First-principles data

PET-OMat-S (machine-learned potential) run on SnPbSi2 (R3m, No. 160) finished: heat of formation = 0.31 eV per atom